DFT results

[RPBE//rev-vdW-DF2] TaCl₂(a) + H(a) → TaCl(a) + HCl(a) on Al₃Ta(110) (Al-terminated) (remark: only an estimate, as no saddle converged): activation barrier from reactants adsorbed at infinite separation = 1.75 eV
[RPBE//rev-vdW-DF2] reaction N₂H₄* + I* → NH₂NH* + HI* on the Mo(111) surface: activation barrier from reactants adsorbed at infinite separation = 2.24 eV
[RPBE//rev-vdW-DF2] surface reaction AlH(CH₃)₂Cl(ads) + NiCl(ads) → Al(CH₃)₂Cl(ads) + NiHCl(ads) on Al/Ni-terminated NiAl(110) (remark: only an estimate, as no saddle converged): activation barrier from reactants adsorbed at infinite separation = 0.35 eV
[rev-vdW-DF2] the reaction CH3CHC(O)CHCHCHCH* + O* → CH3CHC(O)CHCHCHC* + OH* on Rh(111) (remark: this method missed its lab check): activation barrier from reactants adsorbed at infinite separation = 1.28 eV